We ran DFT (PBEsol) on tetragonal HgPb₃S₂SeTe (space group #107) and found that its electronic DOS in a window of about ±0.4 eV centered on the Fermi energy is 0.207 states/eV per atom.